DFT (PBEsol) run on MgNi2O3 in P-3m1 (remark: doubtful) finished: total magnetic moment per atom = 0.13 μB/atom
DFT (PBEsol) run on C40 VSi2 in P6422, (0001) surface, 8.4 Å film finished: total magnetic moment per atom = 0.21 μB/atom
WC run on NiCu, (100) film, about 8 Å thick ({111} on the underlying cubic axes), with Fe for the outermost Cu (remark: doubtful) finished: total magnetic moment per atom = 0.98 μB/atom
DFT-LDA run on MnVInB2 in C2/m, no. 12 finished: total magnetic moment per atom = 0.00 μB/atom
DFT (PBE) run on CrFeCoSi in F-43m, (110) surface, 4.0 Å film finished: total magnetic moment per atom = 1.47 μB/atom
LDA (VWN) run on Ni3Fe, (111)-oriented slab, film thickness ~10 Å finished: total magnetic moment per atom = 1.20 μB/atom
DFT-LDA run on CoCu in R-3m, no. 166 finished: total magnetic moment per atom = 0.69 μB/atom
DFT (PBEsol) run on PdNi2 in P-3m1, (11-20) surface, 3.9 Å film finished: total magnetic moment per atom = 0.66 μB/atom
DFT (PBE) run on CoNiAl2 in P4/mmm, no. 123 finished: total magnetic moment per atom = 0.14 μB/atom
HSE03 run on Cs3VCr2F12 in Amm2, no. 38 finished: total magnetic moment per atom = 0.44 μB/atom
DFT (r2SCAN) run on vanadium(III) bromide in R-3, no. 148 finished: total magnetic moment per atom = 0.50 μB/atom
MS2 run on Mo3IrO8 in P2/m, no. 10 finished: total magnetic moment per atom = 0.42 μB/atom